{"formula": "regular Si-Si bond with added 2 F near the interface of SiO2 on relaxed Si0.5Ge0.5(001)", "case": "in the Si₀.₅Ge₀.₅, 0.7 Å away from interface 2", "xc": "r2SCAN", "remark": "one site in one model; not checked against measurements", "E_bind(2 F) referenced to free atoms, positive for binding, q = 0 for both initial and final states [eV]": 9.62, "dissociation energy into 2 free F atoms, Fermi level at the VBM of Si₀.₅Ge₀.₅ [eV]": 9.62, "energy gained on binding 2 isolated fluorine atoms, Fermi level at mid-gap of Si₀.₅Ge₀.₅ [eV]": 9.62, "binding energy w.r.t. 2 gas-phase F atoms (positive when bound), Fermi level at the conduction band edge of Si₀.₅Ge₀.₅ [eV]": 9.62}
{"formula": "V_O with 2 added F near the m-HfO₂(001)/a-SiO₂ interface", "case": "at a depth of 0.8 Å in monoclinic HfO₂ from interface 2", "xc": "HISS", "remark": "one site in one model; a lower state of another sort isn't counted; not checked against measurements", "binding energy (positive if bound) relative to 2 free F atoms (Fermi level at the VBM of monoclinic HfO2) [eV]": 4.05, "binding energy (positive if bound) relative to 2 free F atoms (Fermi level at mid-gap of monoclinic HfO2) [eV]": 10.56}
{"formula": "S-vacancy–2F complex near the interface of an amorphous Al₂O₃ overlayer on monolayer MoS₂", "case": "1.5 Å from interface 1 in monolayer MoS₂", "xc": "HISS", "remark": "one site in one model; a broken-symmetry spin state; includes a wider rearrangement of the stack; its depth differs with its charge; not checked against measurements", "E_bind(2 F) referenced to free atoms, positive for binding, q = -1 for both initial and final states [eV]": 7.65}
{"formula": "N vacancy decorated with 2 F atoms in the interfacial region of SiO₂ on GaN(11̄00)", "case": "in the GaN, 0.5 Å away from interface 1", "xc": "HSE06", "remark": "one site in one model; includes a wider rearrangement of the stack; not checked against measurements", "E_bind(2 F) referenced to free atoms, positive for binding, q = +1 for both initial and final states [eV]": 9.69}